Q: What does GGA-PBEsol give for O3-NaCoO2 (+1% strain applied along the [1-100] axis) (remark: doubtful)?
A: The average ε∞ is 8.258 and the long-wavelength index of refraction (isotropic average) is 2.874.

Task: estimate the DFT-LDA result for LiGeBiTe3 (P3m1) (remark: doubtful).
Answer: average ε∞ 26.54 and long-wavelength index of refraction (isotropic average) 5.151

Task: estimate the GGA-PBEsol result for KTlIn2Cl4 (P2/m).
Answer: average ε∞ 4.413 and long-wavelength index of refraction (isotropic average) 2.101

Q: What does GGA-PBEsol give for Cd3MgS2Te2 (Pmm2) (remark: doubtful)?
A: The average ε∞ is 7.246 and the long-wavelength index of refraction (isotropic average) is 2.692.

Task: estimate the N12 result for Sc6UO12 (R-3).
Answer: average ε∞ 5.139 and long-wavelength index of refraction (isotropic average) 2.267

Task: estimate the GGA-PBEsol result for Sc2InSe4Cl (C2/m) (remark: doubtful).
Answer: average ε∞ 13.65 and long-wavelength index of refraction (isotropic average) 3.695

Q: What does AK13 give for BaAs (P-6m2)?
A: The average ε∞ is 6.691 and the long-wavelength index of refraction (isotropic average) is 2.587.

Task: estimate the HLE16 result for KBa2O6I (R-3).
Answer: average ε∞ 2.941, long-wavelength index of refraction (isotropic average) 1.715 and optical anisotropy Δn (ne − no) 0.001

Experimentally, MgS (Fm-3m) has an electronic permittivity of 5.11 (rock-salt) and a refractive index of 2.271 (at 589 nm, 298 K).
Task: estimate the r²SCAN result for rock-salt MgS (Fm-3m).
Answer: average ε∞ 4.899, long-wavelength index of refraction (isotropic average) 2.213 and optical anisotropy Δn (ne − no) 0.000

Q: What does r²SCAN give for Hg2Zn5S7 (I-4m2) (remark: doubtful)?
A: The average ε∞ is 6.435 and the long-wavelength index of refraction (isotropic average) is 2.537.

Q: What does GGA-PBEsol give for AgIrS2 (P-3m1) (remark: doubtful)?
A: The average ε∞ is 21.94 and the long-wavelength index of refraction (isotropic average) is 4.684.

Q: What does GGA-PBEsol give for Cu3BrI2 (Imm2) (remark: doubtful)?
A: The average ε∞ is 6.669 and the long-wavelength index of refraction (isotropic average) is 2.582.